DFT results

1. one H substituting for O in amorphous In-Sn-Zn oxide (In:Sn:Zn = 1:1:1): DFT-HSE06 (remark: a learned potential made the glass; not checked against measurements) standard deviation over sites of the reaction energy per H of filling the vacancy from H2 gas (charge 0 when empty and +1 when filled, Fermi level at the conduction band minimum) 0.39 eV, standard deviation over sites of the reaction energy per H of filling the vacancy from H2 gas (charge +2 when empty and +1 when filled, Fermi level at the conduction band minimum) 0.47 eV